DFT results

According to r2SCAN, a C substitutional on B in Nb3B2 in P4/mbm (1 out of 12) has an a-axis lattice constant of 6.187 Å, a lattice constant c of 3.293 Å, a mean nearest-neighbor distance dNN of the dopant site of 1.786 Å and a per-atom volume change ΔV/V0 of -0.557 %. At the PBE level, a (101) thin film of PdZn (with a thickness of about 9 Å) shows an a-axis lattice constant of 2.914 Å, a cell length b of 4.477 Å, a mean nearest-neighbour distance of 2.628 Å and a separation of the outermost nuclei along the surface normal of 6.872 Å. According to r2SCAN, an Ag substitutional on Ca in anhydrite (calcium sulfate) in Cmcm (1 out of 8) has an a-axis lattice constant of 6.960 Å, a cell length b of 6.287 Å, a lattice constant c of 6.943 Å, a mean dopant–neighbour distance over the 8 closest atoms of 2.500 Å and a per-atom volume change ΔV/V0 of -0.305 %. At the PBEsol level, a (001) thin film of copper (Cu) (with a thickness of about 7 Å) shows an a-axis lattice constant of 2.530 Å, a mean nearest-neighbour distance of 2.492 Å and a separation of the outermost nuclei along the surface normal of 5.269 Å. At the PBEsol level, a Cu substitutional on Cd in CdZnSe2 in P-4m2 (Cu doping level: 12.5%) shows an a-axis lattice constant of 4.085 Å, a lattice constant c of 5.871 Å, a mean dopant–neighbour distance over the 4 closest atoms of 2.399 Å and a per-atom volume change ΔV/V0 of -2.186 %. According to rev-vdW-DF2, SnBiSbTe4 in R3m has an a-axis lattice constant of 4.406 Å and a lattice constant c of 41.66 Å. According to PBEsol, a Cd substitutional on Zn (site 5 of 5) in zinc sulphide (ZnS) in Cm (1 out of 15) has an a-axis lattice constant of 6.600 Å, a cell length b of 3.811 Å, a lattice constant c of 15.74 Å, a mean dopant–neighbour distance over the 4 closest atoms of 2.490 Å and a per-atom volume change ΔV/V0 of 1.805 %. According to PBEsol, LiCrPBr in P3m1 has an a-axis lattice constant of 3.519 Å and a lattice constant c of 6.475 Å. At the r2SCAN level, a Pb substitutional on In in a sheet of InGaSe2 (1 out of 8) shows an a-axis lattice constant of 3.913 Å, a cell length b of 10.56 Å, a separation of the outermost nuclei along the surface normal of 3.554 Å, a mean dopant–neighbour distance over the 4 closest atoms of 2.874 Å and a relative change in area per atom of 0.656 %. According to rVV10, PdSeS in P2_1/c has an a-axis lattice constant of 5.721 Å, a cell length b of 5.821 Å and a lattice constant c of 7.702 Å. At the PBEsol level, a S substitutional on Se (4-fold site) in Ti3Se4 in P6_3/m (1 out of 16) shows an a-axis lattice constant of 9.762 Å, a lattice constant c of 3.495 Å, a mean dopant–neighbour distance over the 4 closest atoms of 2.438 Å and a per-atom volume change ΔV/V0 of -0.650 %. At the PBEsol level, Ga5AsSb4 in R3m shows an a-axis lattice constant of 4.262 Å and a lattice constant c of 52.16 Å. According to PBEsol, a Cl substitutional on O (6-fold site) in Sr2HfRuO6 in I4/m (Cl doping level: 8.33%) (remark: doubtful: the cells may differ in a second way, such as a distortion that only some of them made, so their differences needn't come from the stated change) has an a-axis lattice constant of 5.674 Å, a lattice constant c of 8.298 Å and a per-atom volume change ΔV/V0 of 5.363 %. According to r2SCAN, a S substitutional on F (site 4 of 4) in GaAl2F9 in Cmmm (1 out of 18) has an a-axis lattice constant of 5.330 Å, a cell length b of 15.81 Å, a lattice constant c of 3.661 Å, a mean dopant–neighbour distance over the 2 closest atoms of 2.207 Å and a per-atom volume change ΔV/V0 of 5.122 %. According to PBEsol, C substituting for N (next to 3 Sc and 3 Y) in Y2Sc3N5 in C2/m (1 in 15) has an a-axis lattice constant of 10.87 Å, a cell length b of 3.287 Å, a lattice constant c of 8.081 Å, a mean dopant–neighbour distance over the 6 closest atoms of 2.360 Å and a per-atom volume change ΔV/V0 of 0.737 %. At the PBE level, a Pb substitutional on Hf in HfZrTi2N4 in Cmmm (1 out of 4) shows an a-axis lattice constant of 6.357 Å, a cell length b of 8.916 Å, a lattice constant c of 3.169 Å, a mean dopant–neighbour distance over the 6 closest atoms of 2.349 Å and a per-atom volume change ΔV/V0 of 3.073 %. At the LDA level, Sb substituting for Si in TiSi2O6 in C222 (25% Sb) shows an a-axis lattice constant of 5.217 Å and a lattice constant c of 6.098 Å. According to rVV10, manganese phosphorus triselenide (MnPSe3) in C2/m (remark: not the ground state) has an a-axis lattice constant of 6.417 Å, a cell length b of 11.11 Å, a lattice constant c of 7.043 Å, a ρ of 4.473 g/cc, a mean nearest-neighbour distance of 2.341 Å and an angle between the a and c axes of the conventional cell of 107.3 °. According to PBEsol, F substituting for O in Ge2N2O in Cm (1 in 6) has an a-axis lattice constant of 5.846 Å, a cell length b of 9.506 Å, a lattice constant c of 5.177 Å, a mean dopant–neighbour distance over the 2 closest atoms of 1.957 Å and a per-atom volume change ΔV/V0 of 2.994 %. At the r2SCAN level, Si3Ge3N8 in Pm shows an a-axis lattice constant of 7.805 Å, a cell length b of 2.990 Å and a lattice constant c of 7.829 Å. According to PBE+D3(BJ), Pt2STe in R3m has an a-axis lattice constant of 3.756 Å, a lattice constant c of 19.20 Å, a ρ of 11.68 g/cc, a mean nearest-neighbour distance of 2.467 Å and a mean interlayer distance of 6.399 Å. At the r2SCAN level, a Ge substitutional on P in lithium zinc thiophosphate (LiZnPS4) in I-4 (1 out of 5) shows an a-axis lattice constant of 5.741 Å, a lattice constant c of 9.136 Å, a mean dopant–neighbour distance over the 4 closest atoms of 2.204 Å and a per-atom volume change ΔV/V0 of 1.174 %. At the PBE level, Sc2InAl2N5 in R3m shows an a-axis lattice constant of 3.113 Å and a lattice constant c of 37.92 Å. At the r2SCAN level, SrGaGe in P-6m2 (remark: doubtful: the k-mesh, or the interpolation on it, may be too coarse) shows an a-axis lattice constant of 4.269 Å, a lattice constant c of 4.715 Å and a mean bond length at the Ga site for 3-fold coordination of 2.465 Å.